1. SrCa5Zn4Ga2 (P3m1): MACE-MPA-0 (machine-learned potential) polycrystalline shear wave velocity 2.451 km s⁻¹, elastic Debye temperature θ$_{D}$ 272.6 K
2. Mn$_{2}$FePdNi$_{2}$ (P4mm, No. 99): DFT (PBEsol) polycrystalline shear wave velocity 2.803 km s⁻¹, elastic Debye temperature θ$_{D}$ 405.3 K
3. Al$_{4}$PN$_{3}$ (Pm$\bar{3}$m, No. 221): DFT (PBEsol) polycrystalline shear wave velocity 6.611 km s⁻¹, elastic Debye temperature θ$_{D}$ 992.8 K
4. Hg$_{8}$SeS$_{3}$Te$_{4}$ (C2, No. 5): MACE-MPA-0 (machine-learned potential) polycrystalline shear wave velocity 1.339 km s⁻¹, elastic Debye temperature θ$_{D}$ 140.3 K
5. RaSr$_{2}$Cd$_{6}$As$_{6}$ (P$\bar{3}$1m, No. 162): PET-MAD-S 1.6 (machine-learned potential) polycrystalline shear wave velocity 2.017 km s⁻¹, elastic Debye temperature θ$_{D}$ 222.7 K
6. La$_{2}$ZrScBiSb (Imm2, No. 44): DFT (PBEsol) polycrystalline shear wave velocity 1.897 km s⁻¹, elastic Debye temperature θ$_{D}$ 208.5 K
7. ZnGeSbP (I2$_{1}$2$_{1}$2$_{1}$, No. 24): PET-OMat-S (machine-learned potential) polycrystalline shear wave velocity 2.482 km s⁻¹, elastic Debye temperature θ$_{D}$ 281.8 K
8. ScMo2Al3In (Fmm2): r2SCAN meta-GGA polycrystalline shear wave velocity 3.770 km s⁻¹, elastic Debye temperature θ$_{D}$ 481.3 K
9. Cs$_{4}$Au$_{2}$AsP (Amm2, No. 38): PET-OMat-S+D3(BJ) (machine-learned potential) polycrystalline shear wave velocity 1.118 km s⁻¹, elastic Debye temperature θ$_{D}$ 113.9 K
10. Sr4MgZnSbAs3 (Cm): MACE-MPA-0+D3(BJ) (machine-learned potential) polycrystalline shear wave velocity 2.205 km s⁻¹, elastic Debye temperature θ$_{D}$ 240.2 K
11. Zr$_{3}$MoZn$_{2}$ (Cmmm, No. 65): HSE06 hybrid DFT polycrystalline shear wave velocity 2.471 km s⁻¹, elastic Debye temperature θ$_{D}$ 311.3 K
12. Cu$_{2}$B$_{2}$S$_{2}$TeSe (C2, No. 5): DFT (PBEsol) polycrystalline shear wave velocity 3.046 km s⁻¹, elastic Debye temperature θ$_{D}$ 400.9 K
13. Hf$_{3}$ZrNi$_{4}$Ge$_{4}$ (Pm, No. 6): PET-OMat-S (machine-learned potential) polycrystalline shear wave velocity 2.393 km s⁻¹, elastic Debye temperature θ$_{D}$ 320.6 K
14. Au$_{3}$Al$_{3}$Se$_{5}$S (Cm, No. 8): DFT (PBEsol) polycrystalline shear wave velocity 1.770 km s⁻¹, elastic Debye temperature θ$_{D}$ 211.9 K
15. Rh$_{5}$Si$_{2}$Ge (Pbam, No. 55): MACE-MPA-0 (machine-learned potential) polycrystalline shear wave velocity 2.904 km s⁻¹, elastic Debye temperature θ$_{D}$ 403.7 K
16. Ti$_{2}$Ni$_{3}$PdSi$_{2}$Ge$_{2}$ (C2, No. 5): PET-OMat-S (machine-learned potential) polycrystalline shear wave velocity 2.561 km s⁻¹, elastic Debye temperature θ$_{D}$ 355.1 K
17. Sr$_{2}$Ca$_{3}$Bi$_{2}$O$_{2}$ (P$\bar{4}$m2, No. 115): SevenNet-0 (machine-learned potential) polycrystalline shear wave velocity 1.931 km s⁻¹, elastic Debye temperature θ$_{D}$ 214.6 K
18. Nb$_{4}$Pd$_{9}$Pt$_{3}$ (Cm, No. 8): PET-OMat-S (machine-learned potential) polycrystalline shear wave velocity 2.582 km s⁻¹, elastic Debye temperature θ$_{D}$ 343.9 K
19. Fe$_{4}$Ni$_{3}$Pt$_{3}$Cu$_{2}$ (I4/mmm, No. 139): SevenNet-0 (machine-learned potential) (remark: doubtful: it relaxed to a cell whose proportions differ from the given one's by over 8%) polycrystalline shear wave velocity 1.700 km s⁻¹, elastic Debye temperature θ$_{D}$ 244.6 K
20. In$_{4}$Ga$_{2}$ScAlO$_{12}$ (P1, No. 1): MACE-MPA-0 (machine-learned potential) polycrystalline shear wave velocity 2.181 km s⁻¹, elastic Debye temperature θ$_{D}$ 312.7 K
21. Sn$_{3}$Ge$_{3}$N$_{8}$ (Imm2, No. 44): r2SCAN meta-GGA polycrystalline shear wave velocity 4.215 km s⁻¹, elastic Debye temperature θ$_{D}$ 615.8 K
22. Zr$_{4}$Co$_{4}$AlGa (C2/m, No. 12): PET-OMat-S (machine-learned potential) polycrystalline shear wave velocity 2.412 km s⁻¹, elastic Debye temperature θ$_{D}$ 320.8 K
23. K2SeSO8 (P1): DFT (PBEsol) polycrystalline shear wave velocity 1.845 km s⁻¹, elastic Debye temperature θ$_{D}$ 239.8 K
24. Mg4ZrTiO8 (P-1): MACE-MPA-0 (machine-learned potential) polycrystalline shear wave velocity 4.273 km s⁻¹, elastic Debye temperature θ$_{D}$ 607.6 K